Computed values

r2SCAN+rVV10 predicts that a Si atom (in H2ISi; bonded to 2 H and I, and to Cl of the surface) of reacted SiH2I2 (split into ClH2ISi (with Cl from the slab, with no bond to the surface) and I (on Si)) on Cl/Si(100)-(2×1) (1 ML, one Cl per dimer atom) (coverage 0.85 per nm²) (remark: other products may be lower) has an internuclear distance of the silicon-hydrogen bond of 1.47 angstrom, an internuclear distance of the silicon-iodine bond of 2.44 angstrom, a Si–Cl bond length to the surface of 2.04 angstrom and a vertical position with respect to the top non-H surface atom prior to adsorption of 3.6 angstrom.

r2SCAN+rVV10 gives a Si atom (in C4H12NSi; bonded to 2 H and N, and to O of the surface) of the adsorbed product of the step O-H* + SiH2(NEt2)2 → O-SiH2(NEt2)* + HNEt2 on OH-terminated amorphous SiO<sub>2</sub> (4.1 OH nm⁻²) (coverage 0.69 per nm²) (remark: one small patch, and a learned potential made the glass; the surface is metastable, as it has a lower form; the product may have lower forms) an internuclear distance of the silicon-hydrogen bond of 1.48 angstrom, an internuclear distance of the silicon-nitrogen bond of 1.76 angstrom, a Si–O bond length to the surface of 1.63 angstrom and a vertical position with respect to the top non-H surface atom prior to adsorption of 0.8 angstrom.